Simulation summary

When nitrogen at the oxygen position (N_O) (site 1 of 3) in lead metastannate in C2/c (1-in-24 replacement) is calculated with DFT (LDA), the net spin moment of the cell is 1 μB and the largest spin moment on one atom is 0.669 μB.

When a neutral sodium monovacancy (V_Na) in Na3Ca3AlSb4 in P63mc (simulation box of 44 atoms) is calculated with DFT (LDA) (remark: doubtful), the net spin moment of the cell is 0.000 μB and the largest spin moment on one atom is 0.000 μB.